[r2SCAN+rVV10] AlGeTe3 (Cmc21, #36): per-atom electron population of the occupied Te(5p) states = 4.2, centre of gravity of the occupied Te 5p states with respect to the Fermi energy = -2.42 eV
[DFT-r2SCAN] ZrCuGeP (P4/nmm, #129): per-atom electron population of the occupied Zr(4d) states = 3.2, centre of gravity of the occupied Zr 4d states with respect to the Fermi energy = -3.24 eV, per-atom electron population of the occupied Cu(3d) states = 9.7, centre of gravity of the occupied Cu 3d states with respect to the Fermi energy = -4.08 eV, per-atom electron population of the occupied Ge(4s) states = 1.3, centre of gravity of the occupied Ge 4s states with respect to the Fermi energy = -9.16 eV
[r2SCAN+rVV10] K2Yb2BiSb (P4mm, #99): per-atom electron population of the occupied K(3p) states = 6.0, normalized first moment of the occupied K 3p projected density of states about the VBM = -15.83 eV, per-atom electron population of the occupied Yb(5d) states = 1.5, per-atom electron population of the occupied Yb(4f) states = 13.9, normalized first moment of the occupied Yb 4f projected density of states about the VBM = -0.06 eV, per-atom electron population of the occupied Bi(6s) states = 1.6
[DFT-r2SCAN] SmPd2Ga (Pnma, #62): per-atom electron population of the occupied Ga(4p) states = 2.3, centre of gravity of the occupied Ga 4p states with respect to the Fermi energy = -2.82 eV
[DFT-r2SCAN] K4Sr(CN2)3 (Im-3m, #229): per-atom electron population of the occupied K(3p) states = 6.0, normalized first moment of the occupied K 3p projected density of states about the VBM = -12.80 eV, per-atom electron population of the occupied C(2p) states = 2.0, normalized first moment of the occupied C 2p projected density of states about the VBM = -4.32 eV, per-atom electron population of the occupied N(2p) states = 4.1, normalized first moment of the occupied N 2p projected density of states about the VBM = -2.59 eV
[DFT-r2SCAN] AgZn14Ga (Amm2, #38): per-atom electron population of the occupied Ga(4p) states = 3.3, centre of gravity of the occupied Ga 4p states with respect to the Fermi energy = -3.98 eV
[r2SCAN+U] Cs4Fe3F10 (Cmce, #64): per-atom electron population of the occupied Cs(5p) states = 6.0, normalized first moment of the occupied Cs 5p projected density of states about the VBM = -8.08 eV, per-atom electron population of the occupied Fe(3d) states = 6.2, normalized first moment of the occupied Fe 3d projected density of states about the VBM = -3.33 eV, per-atom electron population of the occupied F(2p) states = 5.8, normalized first moment of the occupied F 2p projected density of states about the VBM = -4.71 eV
[DFT-r2SCAN] Am5Ta2O12 (C2/m, #12): per-atom electron population of the occupied O(2p) states = 4.8, centre of gravity of the occupied O 2p states with respect to the Fermi energy = -4.93 eV